First-principles data

Crystal  Case  Functional  Remark  Bond length d(O-H) [Å]  Bond length d(O-Si) [Å]  Interatomic distance of the O-Al bond (substrate to adsorbate) [Å]  H···A contact length of the donated hydrogen bond (A = O) [Å]
α-cristobalite SiO₂(101) slab with single (Q3) silanols at a coverage of 4.9 nm⁻²  surface O atom (bonded to H and Si, and to Al of the adsorbate; donating an H bond to O; 0.1 Å below the adsorbate-free surface's top heavy atom) beside the adsorbed product of the step O-AlMe2* + H → O-AlMe(CH2)* + H2 (earlier: AlMe3 monomer binds at O-H and loses Me as CH4), at a coverage of 0.61/nm²  r2SCAN+rVV10  the product may have lower forms  0.98  1.68  1.99  2.16